DFT results

Formula & Symmetry & System & Theory & Remark & Result \\
\hline
dissociative ionization of gas-phase MoSF3 by electron impact to give MoSF2⁺ + F + 2e⁻ & - & - & CCSD(T)//ωB97X-D3(BJ) & not checked against measurements; some of this molecule's thresholds have a large triples correction & thermochemical threshold E_th(0 K) 13.50 eV \\
OH-terminated a-MoO3 (4.1 OH/nm²) as a model for molybdenum native oxide & - & reaction Ru(EtCp)2 → C14H17Ru* + H* (by C-H scission; Ru(EtCp)2 = bis(ethylcyclopentadienyl)ruthenium), 1.46 nm² cell & rev-vdW-DF2//r²SCAN+rVV10 & r2SCAN+rVV10 missed its lab check on barriers; a lower path may exist; an electron probably moves on adsorption; its electronic state is in doubt; one patch of a glass that a learned potential made; the adsorbed molecule is an ion & activation energy from the adsorbed state 1.44 eV \\
cleavage of surface-bound SiClN(C(CH3)(NCH3))(CH3) into SiN(C(CH3)(NCH3))(CH3) and Cl adsorbates on MnP-type RhSi(011) with silicon termination (lattice constants b < a < c) & - & - & RPBE//rev-vdW-DF2 & the saddle has no imaginary mode on a rigid slab & forward barrier E_a,fwd, referenced to the adsorbed reactant 0.23 eV \\
Ruddlesden–Popper (RP) compound Sr3Ti2O7 & - & (001) film at 0% biaxial strain, space group I4/mmm, the ideal Ruddlesden-Popper cell's axes a ≤ b & PBEsol on r²SCAN+rVV10 geometries & this method missed its lab check & ε_∞ along a 5.54; b-axis optical permittivity 5.54; high-frequency relative permittivity parallel to the c axis 5.26 \\
hydroxylated wurtzite ZnO(0001) (5.6 bridging OH nm⁻²) after Cl substitution of 3.7 OH nm⁻² & - & 1.08 nm² cell & r²SCAN+rVV10 & from a provisional projection; the polar slab has an unscreened field & mean ICOHP of the intact Zn–O back bonds before modification, for surface Zn bonded to 1 Cl of the added atoms -1.98 eV; mean ICOHP per intact Zn–O back bond in the modified surface, surface Zn carrying 1 added Cl -1.97 eV \\
Re_W–V_Se complex in free-standing monolayer 2H-WSe2 & - & - & HSE06 & such sites, shapes and spins missed their lab check & total magnetic moment (spin only) in charge state +1 0.0 μB; distance from Re to the nearest Se atom, charge state q = +1 2.46 Å; Q_B(Re) at q = +1 0.46 e; total magnetic moment (spin only) in charge state 0 1 μB; distance from Re to the nearest Se atom, charge state q = 0 2.48 Å; Q_B(Re) at q = 0 0.52 e \\
reaction RuO(dmpd)* → RuO* + dmpd* on Ru(0001) & - & dmpd: 2,4-dimethylpentadienyl & rev-vdW-DF2 & this method missed its lab check; the barrier may be far too high, as the path may not begin at the reactant's lowest pose; an earlier saddle may be higher & forward barrier E_a,fwd, referenced to the adsorbed reactant 1.02 eV \\
amorphous multicomponent oxide with In, Ga and Zn cations in a mole ratio of 10:1:1 & - & O atom (bonded to 3 In; 2.83 Å from the defect) at an O vacancy (charge +2; the missing O was bonded to 3 In; nearest metals In at 2.3 Å, In at 2.3 Å, In at 2.5 Å, In at 3.1 Å and In at 3.2 Å) & HSE06 on r²SCAN geometries & such values missed their lab check; a learned potential made the glass & ¹⁷O NMR quadrupolar coupling parameter C_Q 5.31 MHz \\
pristine Cu(111) & - & reaction [C6H13S]* + HfCp(NMe2)3 → NMe2* + [C6H13S]Hf(C5H5)(NMe2)2 (HfCp(NMe2)3 = (cyclopentadienyl)tris(dimethylamido)hafnium) at a full inhibitor layer of hexanethiol (bound by HexSH → C6H13S* + ½ H2; 6.1 per nm²), less one molecule per cell,, 1.48 nm² cell, gas at 10 Pa & transition-state theory on rev-vdW-DF2//r²SCAN+rVV10 & not checked against measurements; a lower path may exist; a surface atom is drawn up, over an unknown barrier; an inhibitor lifts off the surface, over an unknown barrier; from a constrained structure, not a true saddle; the final products' energy is unknown; with estimated vibrations & log10 of the net turnover frequency in s⁻¹ at 150 °C, neglecting competing reactions -66.3; log10 of the net turnover frequency in s⁻¹ at 250 °C, neglecting competing reactions -54.1; log10 of the net turnover frequency in s⁻¹ at 350 °C, neglecting competing reactions -45.8 \\
Nb(OH) + OH dissociation channel of the isolated Nb(OH)2 molecule & - & - & PBE0-D3(BJ)//ωB97X-D3(BJ) & not checked against measurements & dissociation energy at 0 K 5.37 eV \\
magnesium and tin co-doped zinc blende AlN, 4.17 at.% Mg and 4.17 at.% Sn on the cation sublattice & - & stress-free, one quasi-random Al44Mg2Sn2N48 cell & LDA & the same calculation in HSE06 missed its lab check & calculated bandgap energy (counting any defect levels) 2.28 eV \\
monoclinic ZrO2 & - & magnesium-on-zirconium substitution neighboring an oxygen-site vacancy (Mg_Zr–V_O), in its lowest form at each charge & r2SCAN & the supercell may bias an open shell's anisotropy; not checked against measurements & dΔE_f/dε for (001) in-plane biaxial strain (positive in tension), q = -1, ε_F = 0 at the VBM 0 meV/%; dE^f/dε under [100] uniaxial tension, charge state -1, E_F = E_V -52 meV/% \\
diffusion of the interstitial H along the Σ13 (510)[001] symmetric tilt grain boundary in diamond-cubic Si & - & charge 0 & DD-PBE0 & not checked against measurements & barrier height for diffusive migration along [001] 0.65 eV; barrier height for diffusive migration along [1-50] 0.58 eV; lowest-direction migration energy relative to bulk 0.20 eV; migration barrier in the easiest direction minus the bulk's, plus the segregation energy -0.51 eV \\
Si dangling bond backed by two C and one N near the nitrided SiO$_{2}$/4H-SiC(11$\bar{2}$0) interface & - & distance 0.7 Å from interface 2 into 4H-SiC & HSE06 & one site in one model; this method failed its lab check & (0/-1) charge transition level above the VBM of amorphous SiO2 5.36 eV; E_c − E(0/-1), amorphous SiO2 2.11 eV \\
N-decorated O vacancy near the interface of amorphous HfO2 on amorphous InGaZn4O7 & - & 6.7 Å into the amorphous InGaZn4O7 from interface 1 & HSE06 & one site in one model; this method missed its lab check & isotropic HFCC (14N) of the atom with the largest spin population, charge state +3 16.9 MHz \\
zinc-blende InP & F-43m & C on In's site, charge +1 & HSE06 & - & C–P distance to the 4 nearest P neighbors 1.99 Å; radial force constant k_r between C and each of its 4 nearest P neighbours 4.1 eV/Å² \\
cuprite (Cu2O) & - & nitrogen-on-oxygen substitution neighboring a nitrogen-on-oxygen substitution (N_O–N_O), charge -1, D2d symmetry, local vibrational mode: the 2nd highest of 3, 2-fold degenerate & r2SCAN & its lab check passed, but had no case like this; a nearby empty level may soften the modes too much & change in harmonic vibrational wavenumber upon ¹⁵N labeling of both ¹⁴N atoms in the defect -17.8 cm⁻¹ \\
reaction Rh(hfac)(CO)2(g) + 1/2 Si2H6(g) → Rh(s) + SiH3OC(CF3)(CHC(CF3)(O))(g) + 2 CO(g) & - & hfac: hexafluoroacetylacetonate & optB88-vdW//rev-vdW-DF2 & this method missed its lab check, putting depositions too far uphill & electronic energy of reaction 0.84 eV; reaction free energy at 200 °C with each gas at 1 bar -0.32 eV; reaction free energy at 300 °C with each gas at 1 bar -0.54 eV; reaction free energy at 400 °C with each gas at 1 bar -0.77 eV \\
alpha-quartz SiO2 & - & carbon-on-silicon substitution neighboring hydrogen in an interstitial position (C_Si–H_i), charge -1, C1 symmetry, local vibrational mode: the 2nd highest of 6, a bend or wag of H across its bond to C & r2SCAN & - & fractional contribution of the defect's hydrogen atom to the kinetic energy of the mode 0.90; fractional contribution of the defect's carbon atom to the kinetic energy of the mode 0.05; fraction of the mode's kinetic energy on one O atom 1.41 Å from the defect C atom 0.03; angle of the mode eigenvector to the crystallographic c axis at the defect's hydrogen atom 49 ° \\
a shorted capacitor of polar (Pca21) Hf0.5Zr0.5O2 (001) between Ti-ended TiN(111) electrodes & - & 8 cation planes thick, ordered alloy, rock-salt TiN strained to fit the film, abrupt single-domain model, polarization counted from cubic fluorite, with 1/6 O removed for each outermost cation at its top interface, at the top electrode & PBEsol with a finer k-mesh on r²SCAN+rVV10 geometries & the same calculation in r2SCAN+rVV10 missed its lab check; a band edge is near the Fermi level in r2SCAN+rVV10, so carriers may spill into the film; includes any change in the interface's bonding & change in electron Schottky barrier height on polarization reversal (P away from minus toward the electrode) 0.41 eV \\
aqueous cleavage of the Al-F bond of AlF2(H2O)3-F by F⁻ & - & 3 further explicit waters, etchant at 1 mol/L, a path on which the metal first binds the new group & PBE0-D3(BJ)/SMD//B3LYP-D4 & this method missed its lab check & ΔG of the reactant complex vs. separated reactants (25 °C) -11.8 kJ mol⁻¹; Gibbs energy of activation Δ‡G for TS1 measured from the isolated reactants (formation of the Al-F bond, 25 °C) 15.2 kJ mol⁻¹; relative free energy of the pre-cleavage intermediate carrying a new non-aqua ligand on the metal (25 °C, sum of isolated reactants set to zero) -33.9 kJ mol⁻¹; Gibbs energy at 25 °C of the second transition state, where the aluminum–fluorine bond breaks, referenced to infinitely separated reactants 14.5 kJ mol⁻¹; Gibbs energy ΔG of the post-reactive complex relative to the reactants at infinite separation (25 °C) -10.9 kJ mol⁻¹ \\
the gas-phase dissociative electron attachment e⁻ + GeH(NMe2) → GeH + NMe2⁻ & - & - & CCSD(T)//ωB97X-D3(BJ) & not checked against measurements & thermochemical threshold E_th(0 K) 2.90 eV \\
CO adsorbed on bare Al(111) & - & coverage 0.91 per nm², intact & r²SCAN+rVV10 & this method missed its lab check & E_ad (negative values indicate attraction to the surface) -0.54 eV \\
Sc + Pd system (two neutral atoms in free space) & - & lowest electronic state found, relative to the separate atoms & scalar-relativistic LDA & not checked against measurements & V(r = 0.25 Å) 9950.6 eV; V(r = 0.3 Å) 6607.1 eV; V(r = 0.35 Å) 4430.7 eV; V(r = 0.4 Å) 3094.0 eV; V(r = 0.45 Å) 2228.9 eV; V(r = 0.5 Å) 1644.9 eV \\
IrOI + I channel of gas-phase IrOI2 dissociation & - & - & ωB97M-V//ωB97X-D3(BJ) & not checked against measurements; includes a large, rough spin-orbit shift; a ground state's spin is unsure; spin-contaminated & dissociation energy at 0 K 2.13 eV \\
N2H4 adsorbed on bare Ir(111) & - & coverage 0.98 per nm², intact & rev-vdW-DF2 & - & shortest interfacial N-Ir bond, adsorbate N to substrate Ir 2.15 Å \\
NbN & P-6m2, No. 187 & ruthenium-on-niobium substitution (Ru_Nb) & RPBE on r²SCAN geometries & not checked against measurements & Ru impurity formation energy, referenced to bulk Ru and bulk Nb 3.51 eV \\
NbRh & Pmma & - & PBEsol & the lattice has imaginary phonons at 295 K in one or more functionals & a 13.5926 Å; lattice parameter b 2.8245 Å; cell length c 4.7955 Å \\
gas-phase reaction BeF2 → BeF + F & - & - & ωB97M-V//PBE0-D3(BJ) & not checked against measurements & ΔH_diss(298 K) of the bond 697.1 kJ mol⁻¹; free energy change ΔG for the reaction at 298 K, 1 bar 656 kJ mol⁻¹; free energy change ΔG for the reaction at 500 K, 1 bar 628 kJ mol⁻¹; free energy change ΔG for the reaction at 700 K, 1 bar 601 kJ mol⁻¹ \\
polar Pca2₁ phase of HfO2 with 3.12 cat.% Ba and compensating vacancies on 1.56% of O sites & - & (001) film at +3% biaxial strain, one quasi-random Hf31BaO63 cell, lowest unconstrained path found for polarization reversal in 32 formula units & PBEsol & not checked against measurements & polarisation switching barrier 40.5 meV per formula unit \\
amorphous InGaZnO4 of low density (5.24 g/cm³) & - & Ga atom (bonded to 4 O; 3.40 Å from the defect) at an O vacancy holding one H (charge -1; as H on metal; the missing O was bonded to 1 In, 1 Ga and 1 Zn; nearest metals Ga at 1.7 Å, Zn at 1.9 Å, Zn at 2.9 Å, In at 3.2 Å and In at 3.6 Å) & LAK on r²SCAN geometries & such values missed their lab check; a learned potential made the glass; it may ionize in a larger cell; metals trap two of the electrons, and in HSE06 such forms are almost never as stable as charge +1 & NQCC C_Q for Ga-71 12.2 MHz \\
Co2(CO)8 + NH3 + H2 thermal ALD of Co on an Co(0001) substrate, reactants dosed in the order listed & - & doses: 10 Pa for 2 s then 100 Pa for 10 s then 100 Pa for 10 s, with 5 s purges & a mean-field microkinetic model on r²SCAN+rVV10//rev-vdW-DF2 (worse than guessing on published processes) & this model missed its lab check; the model has no sink for the precursor's carbon, so any that stays limits growth; unlimited, CVD-like growth from an endless supply of gas, with solid C favoured & net areal density of Co atoms added per cycle at 100 °C 72 atoms/nm²; net areal density of Co atoms added per cycle at 200 °C 39000 atoms/nm²; net areal density of Co atoms added per cycle at 400 °C 160000 atoms/nm² \\